{"formula": "β-Ga2O3/β-Al0.5In0.25Ga1.25O3 grown on β-Ga2O3(001)", "xc": "a dielectric-dependent hybrid + SOC", "conduction band lineup (β-Al0.5In0.25Ga1.25O3 measured from β-Ga2O3) [eV]": 0.185, "computed band gap Eg of β-Ga2O3 [eV]": 5.04, "computed band gap Eg of β-Al0.5In0.25Ga1.25O3 [eV]": 5.16}
{"formula": "In0.9375Ga0.0625As/In0.25Al0.75As0.75Sb0.25 on InAs(001)", "xc": "HSE06 + SOC", "conduction band lineup (In0.25Al0.75As0.75Sb0.25 measured from In0.9375Ga0.0625As) [eV]": 0.991, "valence band lineup (In0.9375Ga0.0625As measured from In0.25Al0.75As0.75Sb0.25) [eV]": -0.0346, "computed band gap Eg of In0.9375Ga0.0625As [eV]": 0.277, "computed band gap Eg of In0.25Al0.75As0.75Sb0.25 [eV]": 1.23}
{"formula": "SiGe (Ge content 37.5%)/Ge grown on Si0.625Ge0.375(001)", "xc": "HSE06 + SOC", "conduction band lineup (Ge measured from Si0.625Ge0.375) [eV]": 0.313, "valence band lineup (Si0.625Ge0.375 measured from Ge) [eV]": -0.654, "computed band gap Eg of Si0.625Ge0.375 [eV]": 0.990, "computed band gap Eg of Ge [eV]": 0.649}
{"formula": "In0.5Ga0.5As0.9375Sb0.0625/Al0.625Ga0.375As0.125Sb0.875 grown on InP(001)", "xc": "HSE06 + SOC", "conduction band lineup (Al0.625Ga0.375As0.125Sb0.875 measured from In0.5Ga0.5As0.9375Sb0.0625) [eV]": 0.904, "valence band lineup (In0.5Ga0.5As0.9375Sb0.0625 measured from Al0.625Ga0.375As0.125Sb0.875) [eV]": -0.412, "computed band gap Eg of In0.5Ga0.5As0.9375Sb0.0625 [eV]": 0.562, "computed band gap Eg of Al0.625Ga0.375As0.125Sb0.875 [eV]": 1.05}